Calculated properties

Q: What does DFT-r2SCAN give for the TiSi2/AlAs(001) interface?
A: The specific interface energy γ_i is 1.51 J m⁻².

Q: What does r²SCAN with hybrid band edges give for a-TiO1.71N0.19 on a Ge7Sn substrate (remark: a learned potential made the glass; this method failed its lab check)?
A: The conduction band offset (CBO, the insulator minus the semiconductor) is 1.299 eV and the valence band offset (VBO, barrier for holes from the semiconductor into the insulator) is 2.593 eV.

Q: What does r²SCAN+rVV10 with HSE06 band edges give for the Pb2ZrTiO6(110) (I4mm) [perovskite (100)]/Sr3P4(110) (Fdd2) heterointerface?
A: The barrier height for holes going from the film to the substrate is -2.10 eV.

Q: What does DFT-HSE06 give for the GaAs(110) (F-43m)/CdSiAs2(110) (I-42d) heterointerface (remark: not checked against measurements)?
A: The barrier height for holes going from the film to the substrate is 0.18 eV and the barrier height for electrons going from the substrate to the film is 0.06 eV.

Q: What does r²SCAN with HSE06 band edges give for the α-FeSi2/3C-SiC(110) interface (remark: this method failed its lab check)?
A: The φ_Bn is 0.44 eV and the φ_Bp is 1.79 eV.

Task: estimate the r²SCAN+rVV10 result for ScPdSb(110) (F-43m) deposited on NdScO3(100) (Pnma).
Answer: W_sep 1.25 J m⁻², shortest film–substrate distance 1.95 Å and interface dipole Δ 0.80 eV

Task: estimate the DFT-r2SCAN result for largely disordered RuY/a-Al2O3, with 2 O/nm² at the interface (remark: a learned potential made the glass; this method failed its lab check).
Answer: effective gate work function φ_m,eff 3.648 eV

Task: estimate the r²SCAN+rVV10 result for P63/mmc Ti2GaC(0001) on Im-3m Fe(111).
Answer: shortest film–substrate distance 2.25 Å

Q: What does r²SCAN+rVV10 with HSE06 band edges give for the NbRh3(100) (Pm-3m)/ZnGa2Se4(100) (I-4) interface (remark: this method failed a lab check: a barrier's change between two metals on one substrate)?
A: The φ_Bn is 1.55 eV and the φ_Bp is 0.87 eV.

Task: estimate the DFT-r2SCAN result for the Ti2Pd/InP(100) interface.
Answer: specific interface energy γ_i -0.54 J m⁻²

Q: What does r²SCAN+rVV10 give for La2SiO5(010) (P21/c) deposited on W(100) (Im-3m) (remark: this method missed its lab check)?
A: The out-of-plane static dielectric constant of the film is 14.7.

Q: What does HSE06 + SOC give for AlAs/In0.125Ga0.875P0.875Sb0.125, coherently strained to (001)-oriented GaAs?
A: The barrier height for electrons going from the first layer to the second layer is 0.153 eV, the barrier height for holes going from the first layer to the second layer is -0.459 eV, the calculated band gap of the first layer is 1.971 eV and the calculated band gap of the second layer is 1.665 eV.

Q: What does DFT-r2SCAN give for Ti5Si3 on Si(111), with segregated W?
A: The specific interface energy γ_i is 0.97 J m⁻².

Q: What does DFT-r2SCAN give for crystalline Mo3WN4/a-Al2O3, with 4.5 O/nm² at the interface (remark: a learned potential made the glass)?
A: The vacuum work function of the electrode cleaved from the insulator is 5.578 eV.

Q: What does HSE06 + SOC give for Al0.5625Ga0.4375As0.0625Sb0.9375/InAsP (37.5% P), coherently strained to (110)-oriented In0.125Ga0.875Sb?
A: The barrier height for electrons going from the first layer to the second layer is -1.240 eV, the barrier height for holes going from the first layer to the second layer is 0.424 eV, the calculated band gap of the first layer is 1.144 eV and the calculated band gap of the second layer is 0.328 eV.

Q: What does r²SCAN+rVV10 with HSE06 band edges give for the Ir3Si4(100) (Pnma)/CaSO4(001) (Cmcm) interface (remark: this method failed a lab check: a barrier's change between two metals on one substrate)?
A: The φ_Bn is 2.94 eV and the φ_Bp is 5.27 eV.